Calculations on the (11-20) surface of A-type Y₂O₃ (No. 164) (7.3 Å film) with DFT (PBE) yield an electron affinity of 1.64 eV. Measurements on Y2O3 (Ia-3) find an electron affinity of 1.84 eV. Calculations on the (110) surface of ordered Sc₀.₅Ga₀.₂₅Al₀.₂₅N (No. 123) (4.3 Å film) with DFT (PBE) yield an electron affinity of 3.20 eV. With DFT (PBEsol), we obtain for the (110) surface of CsRbPtCl₆ (No. 216) (14.7 Å film) an electron affinity of 4.99 eV. Calculations on the (11-20) surface of wurtzite CdTe (6.9 Å film) with DFT (r2SCAN) yield an electron affinity of 3.49 eV. When CdTe (cubic, F-43m) is measured, the electron affinity is 4.28 eV. With rSCAN, we obtain for the (11-20) surface of CsLuS₂ (No. 194) (9.9 Å film) an electron affinity of 1.66 eV. Calculations on the (110) surface of TaNO (C2/m) (11.1 Å film) with DFT (LDA) yield an electron affinity of 4.56 eV. Calculations on the (110) surface of zinc-blende BP (14.4 Å film) with DFT (PBEsol) yield an electron affinity of 5.23 eV. With DFT (PBEsol), we obtain for the (11-20) surface of SnSi₂Ge₃ (No. 156) (6.1 Å film, hydrogen-capped) an electron affinity of 3.08 eV. Calculations on a nanosheet of BiSbO₂Br₂ with DFT (LDA) yield an electron affinity of 5.29 eV. With HSE06@PBE, we obtain for the (110) surface of B3 AlP (9.7 Å film) an electron affinity of 4.45 eV. With DFT (PBE), we obtain for a nanosheet of Sn₅GeS₃Se₃ (remark: doubtful) an electron affinity of 3.37 eV. Calculations on the (110) surface of MgWO₄ (No. 141) (9.5 Å film) with PBE0@PBE yield an electron affinity of 2.48 eV. With DFT (PBE), we obtain for the (110) surface of zinc-blende CdSe (No. 216) (10.9 Å film) an electron affinity of 4.47 eV. In experiments on CdSe (P63mc), the electron affinity is 4.95 eV (approximate value). With r²SCAN+D3(BJ), we obtain for a film with its surfaces parallel to the (100) planes of MgSiO₃ (about 12 Å thick (on the ordered crystal's own axes), with S for the outermost O) an electron affinity of 3.05 eV. With DFT (PBEsol), we obtain for a film with its surfaces parallel to the (110) planes of BAs (about 14 Å thick, with P for the outermost As) an electron affinity of 5.01 eV. Calculations on the (110) surface of CuSi₂N₃ (No. 36) (14.2 Å film) with hybrid DFT (HSE06) yield an electron affinity of 2.00 eV. Calculations on the (110) surface of SnSSe (No. 74) (8.0 Å film) with DFT (r2SCAN) yield an electron affinity of 5.05 eV. Calculations on the (11-20) surface of K2PtC2 (P-3m1) (7.6 Å film) with vdW-DF-C09 yield an electron affinity of 2.02 eV. Calculations on the (11-20) surface of ordered GaAs₀.₅Sb₀.₅ (No. 156) (8.4 Å film) with DFT (PBE) yield an electron affinity of 3.83 eV. With HSE06@PBE, we obtain for the (11-20) surface of ordered Mg₀.₅Zn₀.₅O (No. 156) (4.9 Å film) an electron affinity of 3.16 eV. Calculations on the (11-20) surface of ordered K₀.₅Na₀.₅F (No. 166) (8.7 Å film) with HSE06@PBE yield an electron affinity of 0.87 eV. Calculations on the (11-20) surface of MgGeN₂ (No. 160) (4.8 Å film) with DFT (PBE) yield an electron affinity of 4.45 eV. Calculations on the (100) surface of HfO2 (Pca21) (10.4 Å film) with PW91 (remark: doubtful: the cells may differ in a second way, such as a distortion that only some of them made, so their differences needn't come from the stated change) yield an electron affinity of 3.06 eV. Measurements on HfO2 (phase not stated) find an electron affinity of 2.7 eV. With DFT (LDA), we obtain for the (10-10) surface of Sc2InAl3N6 (P31m) (14.8 Å film) an electron affinity of 2.49 eV. With DFT (PBEsol), we obtain for the (11-20) surface of Cd₂ZnTe₃ (No. 156) (4.5 Å film) an electron affinity of 3.29 eV. Calculations on the (010) surface of BaSbBr (No. 43) (7.7 Å film) with PW91 yield an electron affinity of 2.94 eV. Calculations on the (0001) surface of rh-In₂O₃ (9.7 Å film) with DFT (PBEsol) yield an electron affinity of 5.09 eV. In the lab, In2O3 (Ia-3) shows an electron affinity of 4.5 eV. With PBE+D3(BJ), we obtain for a nanosheet of InTe (No. 194) (2 layers) an electron affinity of 4.09 eV. Calculations on a film with its surfaces parallel to the (11-20) planes of ordered InP₀.₅Sb₀.₅ (about 9 Å thick ({110} on the underlying cubic axes)) with rVV10 yield an electron affinity of 4.09 eV. With DFT (LDA), we obtain for the (010) surface of ordered Cd₀.₂Hg₀.₄Zn₀.₄Te (No. 8) (6.6 Å film) an electron affinity of 4.01 eV. Calculations on the (110) surface of Li₃Sb (No. 225) (18.5 Å film) with optB88-vdW yield an electron affinity of 3.07 eV. In the lab, Li3Sb (hexagonal, P63/mmc) shows an electron affinity of 2.9 eV (n-type). With hybrid DFT (HSE06), we obtain for the (100) surface of Al5P2As3 (I-4m2) (5.9 Å film) an electron affinity of 4.88 eV.